[r²SCAN+rVV10] amorphous SrTiO3, reaction Ti-O + H2O → Ti-OH + H-O of one molecule with one Ti-O bond, at one 1.83 Å bond picked as typical, with the attacked Ti bonded to 5 O, and the leaving O to 2 Ti and 2 Sr at angles of 90°, 94° and 129° to the bond, in the product (remark: a learned potential made the glass; other bonds change too; the attacked bond doesn't fully break): q_Bader(attacked Ti) = 2.28 e, net atomic charge of the leaving O from Bader analysis = -1.36 e, Bader effective charge of the O atom originating from the molecule = -1.33 e, atoms-in-molecules (AIM) net charge of the transferred hydrogen = 0.62 e
[r²SCAN+rVV10] a-TiO2, reaction Ti-O + H2O → Ti-OH + H-O of one molecule with one Ti-O bond, at one 2.02 Å bond picked as typical, with the attacked Ti bonded to 6 O, and the leaving O to 3 Ti at angles of 101° and 138° to the bond, with the molecule beside it, before it reacts (remark: a learned potential made the glass; other bonds change too): q_Bader(attacked Ti) = 2.34 e, net atomic charge of the leaving O from Bader analysis = -1.18 e, Bader effective charge of the O atom originating from the molecule = -1.33 e, atoms-in-molecules (AIM) net charge of the transferred hydrogen = 0.65 e